First-principles data

Formula & Symmetry & Theory & Result \\
\hline
SrPd$_2$Ga$_2$ & I4/mmm, No. 139 & r²SCAN & share of sunlight that a flat surface absorbs 29 %; plasmonic quality −ε1/ε2 at 633 nm 1.10; reflectance at 633 nm 71 %; transmittance of daylight through a film 10 nm thick 46 %; contrast of the reflectance between polarisations at 633 nm 12 points; ratio of the second-greatest to the greatest of the three principal plasma energies 0.97 \\
Sc$_2$TaAlC$_2$ & P6$_3$/mmc, No. 194 & r²SCAN & share of sunlight that a flat surface absorbs 44 %; plasmonic quality −ε1/ε2 at 633 nm 0.08; reflectance at 633 nm 56 %; contrast of the reflectance between polarisations at 633 nm 10 points; ratio of the second-greatest to the greatest of the three principal plasma energies 1 \\
PtSbS & Pmn21 & r²SCAN & share of sunlight that a flat surface absorbs 54 %; transmittance of daylight through a film 200 nm thick 0.0 % \\
BaPt$_2$Al$_2$ & P4/nmm, No. 129 & r²SCAN & share of sunlight that a flat surface absorbs 34 %; plasmonic quality −ε1/ε2 at 633 nm 0.84; reflectance at 633 nm 67 %; transmittance of daylight through a film 10 nm thick 37 %; contrast of the reflectance between polarisations at 633 nm 10 points; mean ε2 of the transitions between bands from 800 to 2500 nm 37.1 \\
YThSb2Te2 & P4mm & r2SCAN+rVV10 & share of sunlight that a flat surface absorbs 53 %; plasmonic quality −ε1/ε2 at 633 nm 0.00; reflectance at 633 nm 35 % \\
PbNbSe2 & P-6m2 & r²SCAN & share of sunlight that a flat surface absorbs 53 %; plasmonic quality −ε1/ε2 at 633 nm 0.00; reflectance at 633 nm 39 % \\
ZrCuSi & Pnma, No. 62 & r²SCAN & share of sunlight that a flat surface absorbs 49 %; plasmonic quality −ε1/ε2 at 633 nm 0.00; reflectance at 633 nm 49 % \\
SrPd$_3$B$_2$ & P6/mmm, No. 191 & r²SCAN & share of sunlight that a flat surface absorbs 45 %; plasmonic quality −ε1/ε2 at 532 nm 0.51; reflectance at 532 nm 56 %; transmittance of daylight through a film 10 nm thick 28 %; contrast of the reflectance between polarisations at 532 nm 33 points \\
Li$_2$Pt$_3$B & P4$_3$32, No. 212 & r²SCAN & share of sunlight that a flat surface absorbs 37 %; plasmonic quality −ε1/ε2 at 633 nm 0.32; reflectance at 633 nm 59 %; transmittance of daylight through a film 10 nm thick 25 %; contrast of the reflectance between polarisations at 633 nm 0 points; ratio of the second-greatest to the greatest of the three principal plasma energies 1 \\
RbPd$_4$Si$_4$ & I4/m, No. 87 & r²SCAN & share of sunlight that a flat surface absorbs 57 %; plasmonic quality −ε1/ε2 at 633 nm 0.00; reflectance at 633 nm 45 %; transmittance of daylight through a film 10 nm thick 23 %; contrast of the reflectance between polarisations at 633 nm 8 points; mean ε2 of the transitions between bands from 800 to 2500 nm 2.7 \\
SrAuSn$_3$ & I4mm, No. 107 & r²SCAN & share of sunlight that a flat surface absorbs 38 %; plasmonic quality −ε1/ε2 at 633 nm 0.00; reflectance at 633 nm 55 %; transmittance of daylight through a film 10 nm thick 19 %; contrast of the reflectance between polarisations at 633 nm 4 points; redness a* less yellowness b* 3 \\
Ca$_3$Ni$_4$As$_4$ & P$\bar{6}$m2, No. 187 & r²SCAN & share of sunlight that a flat surface absorbs 45 %; plasmonic quality −ε1/ε2 at 633 nm 0.72; reflectance at 633 nm 55 %; transmittance of daylight through a film 10 nm thick 58 %; contrast of the reflectance between polarisations at 633 nm 48 points; mean ε2 of the transitions between bands from 800 to 2500 nm 15.1 \\
Zr2AsTe2 & R-3m & r²SCAN & share of sunlight that a flat surface absorbs 56 %; plasmonic quality −ε1/ε2 at 633 nm 0.00; reflectance at 633 nm 41 %; transmittance of daylight through a film 10 nm thick 34 % \\
PdSbTe & P2$_1$3, No. 198 & r²SCAN & share of sunlight that a flat surface absorbs 43 %; plasmonic quality −ε1/ε2 at 300 nm 0.54; reflectance at 300 nm 55 %; transmittance of daylight through a film 10 nm thick 20 %; contrast of the reflectance between polarisations at 300 nm 0 points \\
ScZnSi & P$\bar{6}$m2, No. 187 & r2SCAN+rVV10 & share of sunlight that a flat surface absorbs 50 %; plasmonic quality −ε1/ε2 at 633 nm 0.00; reflectance at 633 nm 51 %; transmittance of daylight through a film 10 nm thick 26 %; contrast of the reflectance between polarisations at 633 nm 17 points \\
MgAuIn & P$\bar{6}$2m, No. 189 & r²SCAN & share of sunlight that a flat surface absorbs 20 %; plasmonic quality −ε1/ε2 at 633 nm 1.27; reflectance at 633 nm 76 %; transmittance of daylight through a film 10 nm thick 21 %; contrast of the reflectance between polarisations at 633 nm 16 points \\
Li$_2$Cd$_2$Zn & P4/m, No. 83 & r²SCAN & share of sunlight that a flat surface absorbs 20 %; plasmonic quality −ε1/ε2 at 250 nm 2.10; reflectance at 250 nm 70 %; transmittance of daylight through a film 10 nm thick 19 %; contrast of the reflectance between polarisations at 250 nm 1 points \\
TaHg$_2$In$_3$Se$_2$ & P$\bar{6}$m2, No. 187 & r2SCAN+rVV10 & share of sunlight that a flat surface absorbs 29 %; plasmonic quality −ε1/ε2 at 633 nm 0.43; reflectance at 633 nm 72 %; transmittance of daylight through a film 10 nm thick 19 %; contrast of the reflectance between polarisations at 633 nm 0 points \\
TaS$_2$ & R3m, No. 160 & r²SCAN & share of sunlight that a flat surface absorbs 61 %; plasmonic quality −ε1/ε2 at 1550 nm 4.29; reflectance at 1550 nm 71 %; contrast of the reflectance between polarisations at 1550 nm 68 points; ratio of the second-greatest to the greatest of the three principal plasma energies 1 \\
Y$_2$AsTe & P6$_3$/mmc, No. 194 & r²SCAN & share of sunlight that a flat surface absorbs 62 %; transmittance of daylight through a film 200 nm thick 0.0 % \\
Mg$_3$Cu$_2$Sn$_3$ & Imm2, No. 44 & r²SCAN & share of sunlight that a flat surface absorbs 31 %; plasmonic quality −ε1/ε2 at 633 nm 1.24; reflectance at 633 nm 65 %; transmittance of daylight through a film 10 nm thick 55 %; contrast of the reflectance between polarisations at 633 nm 8 points; redness a* less yellowness b* 42 \\
Pd$_6$In$_2$B & Fm$\bar{3}$m, No. 225 & r²SCAN & share of sunlight that a flat surface absorbs 36 %; plasmonic quality −ε1/ε2 at 633 nm 0.65; reflectance at 633 nm 68 %; transmittance of daylight through a film 10 nm thick 28 % \\
Li$_3$Ge & R$\bar{3}$m, No. 166 & r²SCAN & share of sunlight that a flat surface absorbs 50 %; plasmonic quality −ε1/ε2 at 633 nm 0.00; reflectance at 633 nm 27 %; transmittance of daylight through a film 10 nm thick 47 %; contrast of the reflectance between polarisations at 633 nm 36 points; ratio of the second-greatest to the greatest of the three principal plasma energies 0.78 \\
SrGe3 & Pm-3m & r²SCAN & share of sunlight that a flat surface absorbs 18 %; plasmonic quality −ε1/ε2 at 532 nm 1.81; reflectance at 532 nm 84 %; transmittance of daylight through a film 10 nm thick 14 %; contrast of the reflectance between polarisations at 532 nm 0 points \\